MnSe, (001) film, about 8 Å thick | GGA-PBEsol (remark: not the ground state) | cell length a: 3.703 Å | avg. NN distance rNN: 2.600 Å | vertical height h between the lowest and highest atoms: 5.607 Å
SiO2, (110) film, about 12 Å thick, with Se for the outermost O | HSE06@PBE | electron affinity χ: 3.48 eV
NbSi2 (P3212), neutral Nb vacancy, 27-atom cell | r²SCAN | density of states within about 0.4 eV of the Fermi energy: 0.306 states/eV per atom
CdO (Fm-3m), neutral O interstitial, 32-atom cell | GGA-PBE | greatest distance moved by any host atom: 0.709 Å
Al5PAs4 (R3m), S substituting for P, 1 in 4 | WC (remark: doubtful: it includes the strain energy of another functional's geometry) | substitution energy E_sub: 0.17 eV
BaCa2NSb (P4/mmm), O substitutional on N (O_{N}), 25% O doping | GGA-PBE | cell length a: 4.974 Å | doped-site bond distance d_avg, averaged over the 6 nearest neighbours: 2.614 Å | relative change in volume per atom: -0.727 %
NiAl (R-3m), (10-10) surface, 6.2 Å film | GGA-PBE (remark: doubtful: it includes the strain energy of another functional's geometry) | surface formation energy: 1.56 J/m²
KNa4Cl5 (Immm), neutral Na vacancy (site 1 of 2), 30-atom cell, from the pure elements | SevenNet-0 (machine-learned potential) | formation energy: 3.27 eV
Sr, (10-10) film, about 11 Å thick | GGA-PBEsol | cell length a: 4.175 Å | lattice parameter b: 6.923 Å | avg. NN distance rNN: 4.125 Å | vertical height h between the lowest and highest atoms: 8.401 Å
GeSc2Se2Te2 (Imm2), (010) surface, d_slab = 5.7 Å | GGA-PBEsol | surface formation energy: 0.27 J/m²
Fe2PtNi (C2/m) | GGA-PBE | cell length a: 8.695 Å | lattice parameter b: 2.676 Å | c-axis lattice parameter: 4.474 Å | density ρ: 11.87 g cm⁻³ | avg. NN distance rNN: 2.555 Å | lattice angle β of the conventional cell: 100.9 deg
orthorhombic Ta3N5, (001) surface, d_slab = 15.4 Å | BLYP (remark: doubtful: it includes the strain energy of another functional's geometry) | surface formation energy: 1.28 J/m²
zinc-blende AlAs (F-43m), (110) surface, 14.1 Å film | HSE06@PBE | calculated energy band gap: 1.46 eV; vs measured: bulk AlAs (cubic, F-43m): band gap = 2.16 eV (indirect)
VCr3B3C (Amm2), (010) surface, d_slab = 7.3 Å | LDA (remark: doubtful) | density of states within about 0.2 eV of the Fermi energy: 0.828 states/eV per atom
Ga3AsSb2 (Cmc21), (110) surface, d_slab = 8.3 Å | MACE-MPA-0 (machine-learned potential) | surface formation energy: 0.40 J/m²
Li2GeO3 (Cmc21), N substitutional on O (N_{O}) (4-fold site), 1 in every 18 substituted | r²SCAN | cell length a: 9.642 Å | lattice parameter b: 5.475 Å | c-axis lattice parameter: 4.844 Å | doped-site bond distance d_avg, averaged over the 4 nearest neighbours: 1.968 Å | relative change in volume per atom: 0.912 %
ordered Sc0.5In0.5N (P4/mmm), (110) surface, d_slab = 11.4 Å | GGA-PBEsol | electron affinity χ: 3.79 eV
CsKAgSbCl6 (F-43m) | revPBE+D3(BJ) (remark: doubtful: the cell and its end members may not have kept one structure) | ΔH_mix relative to Cs2AgSbCl6 (Fm-3m) and K2AgSbCl6 (Fm-3m): 0.885 meV/atom
rock salt CdSe, (001) surface, d_slab = 17.2 Å | PBEsol+D3(BJ) | workfunction: 5.17 eV
Au (Fm-3m), neutral O interstitial, 27-atom cell, from the pure elements | SevenNet-l3i5 (machine-learned potential) | formation energy: 0.76 eV
CoNiGeSi3 (R3m), (11-20) surface, 7.7 Å film | r²SCAN+SOC (remark: doubtful: it includes the strain energy of another functional's geometry) | surface formation energy: 1.51 J/m²
Au3AgIn (P3m1), neutral In-on-Au antisite (In_{Au}) (next to 3 Ag, 6 Au and 2 In), 30-atom supercell | vdW-DF-C09 (remark: doubtful) | density of states within about 0.4 eV of the Fermi energy: 0.356 states/eV per atom
Li7BiO6 (R3) | r²SCAN | calculated largest energy gap near the Fermi level: 3.368 eV | calculated occupied-unoccupied gap: 2.685 eV
TiWMoNi (F-43m) | EAM (force field) | Voigt–Reuss–Hill shear modulus: 74.90 GPa | VRH Young's modulus: 198.6 GPa | C11: 255.8 GPa | C12: 156.8 GPa | C44: 98.83 GPa | Poisson's ratio (Voigt–Reuss–Hill average): 0.326
TaMoS2Se2 (Cm) | PBE+D3(BJ) | mean spacing of neighbouring layers: 6.073 Å
ordered Al0.75In1.25O3 (P1) | HSE06@PBE | calculated energy band gap: 3.21 eV
Ni3PtO8 (P-3m1) | rev-vdW-DF2 | volume: 10.4 Å^3/atom
VReS4, nanosheet | HSE06 | electron affinity χ: 4.88 eV
In5P2AsSb2 (Cm), neutral Sb vacancy (site 1 of 2), 30-atom cell, from the pure elements | AM05 (remark: doubtful: it includes the strain energy of another functional's geometry) | formation energy: 1.69 eV
ordered AlP0.5As0.5 (R3m), neutral Al vacancy (V_{Al}) (next to 1 As and 3 P), 28-atom supercell | HSE06+D3(BJ) | calculated largest energy gap near the Fermi level: 1.180 eV | calculated occupied-unoccupied gap: 0.677 eV | cell spin magnetic moment: 3 μB | largest single-site spin moment (m_max): 0.307 μB
Mg3PSb (Cmme) | GGA-PBEsol | formation energy: -0.36 eV atom⁻¹
ordered In0.5Ga0.5Se (P3m1), nanosheet, N = 2 layers | r²SCAN+D3(BJ) | avg. NN distance rNN: 2.555 Å | vertical height h between the lowest and highest atoms: 13.32 Å | mean spacing of neighbouring layers: 8.248 Å